DFT results

FeAlO₄ in I4₁md | GGA-PBEsol (remark: not the ground state) | net magnetic moment μ 0.50 μB/atom
Ti₄Fe₂As₃ in Amm2 | r²SCAN | net magnetic moment μ 0.45 μB/atom